Calculated properties

Crystal; Symmetry; System; Method; Remark; Substitution energy E_sub [eV]
Zr3AlC2 MAX phase; P63/mmc; Zn substituting for Al, 1 in 6; PBEsol; -; 0.81
scheelite-type ZrGeO₄; -; substitutional nickel impurity at the zirconium site (Ni_Zr), substitution level 1/4; HSE06; -; 12.11
Ba₂Mg₃Si₄; P-1; substitutional zirconium impurity at the barium site (Zr_Ba) (14-fold site), substitution level 1/8; r2SCAN; -; 2.37
D024 TiPt3; P63/mmc; Lu substituting for Ti (site 2 of 2), 1 in 8; HSE06; -; -0.71
cotunnite HfO₂; Pnma; substitutional tin impurity at the hafnium site (Sn_Hf), substitution level 1/8; HSE06; doubtful: it includes the strain energy of another functional's geometry; 6.85
C15 NbCr2; Fd-3m; Sn substituting for Nb, 1 in 8; TPSS; -; -0.08
InGa3N2Sb2; C2; Cd substituting for In, 1 in 4; LDA; -; 0.67
Sr₃TaAl₂O₉; P-3m1; substitutional hafnium impurity at the strontium site (Hf_Sr) (site 2 of 2), substitution level 1/9; r2SCAN; doubtful: two programs disagree under PBEsol; -3.23
Ti2TaGe; P4/mmm; Pb substituting for Ge, 1 in 8; r2SCAN; -; 1.53
Ga₇As₃Sb₄; Cm; substitutional silicon impurity at the gallium site (Si_Ga) (site 5 of 7), substitution level 1/21; PET-MAD-S 1.6 (machine-learned potential); -; 0.86
Ag₃AuSe₂; I4₁32; substitutional antimony impurity at the selenium site (Sb_Se), substitution level 1/8; WC; doubtful: it includes the strain energy of another functional's geometry; 0.73
CsMg₄As₃; P4/mmm; substitutional sulfur impurity at the arsenic site (S_As) (8-fold site), substitution level 1/12; LDA; doubtful: it includes the strain energy of another functional's geometry; -0.14